Computed values

* WMoSiN (No. 25): PET-MAD-S 1.6 (machine-learned potential) formation energy -0.12 eV per atom